Calculated properties

PET-OMat-S (machine-learned potential) gives monoclinic Ni₅Ge (No. 12) a lowest optical phonon frequency at Γ (imaginary shown as negative) of 144.6 cm⁻¹.

PET-OMat-S (machine-learned potential) predicts that tetragonal Sc₄AgZn (No. 123) has a lowest optical phonon frequency at Γ (imaginary shown as negative) of 73.63 cm⁻¹.

PET-OMAD-S (machine-learned potential) gives Sc2PdAg (Fm-3m) a lowest optical phonon frequency at Γ (imaginary shown as negative) of 73.74 cm⁻¹.

PET-OMat-S (machine-learned potential) gives trigonal Hf₂Ni₃CuAl₂ (No. 156) a lowest optical phonon frequency at Γ (imaginary shown as negative) of 97.05 cm⁻¹.